First-principles data

compound & space group & system & method & computed energy gap [eV] & measured \\
\hline
SnSiO4 & Cmmm & (010) surface, 6.4 Å film & r2SCAN meta-GGA & 2.31 & - \\
ordered PbZr$_{0.5}$Ti$_{0.5}$O$_3$ & P4mm & - & GW (G0W0@PBEsol) & 3.61 & - \\
PbSe & Cmcm & - & optB88-vdW & 0.89 & PbSe (Fm-3m): band gap = 0.27 eV (approximate) \\
ScGe$_2$SbSe$_5$ & P3m1 & atomically thin sheet, 1 layer & HSEsol & 1.06 & - \\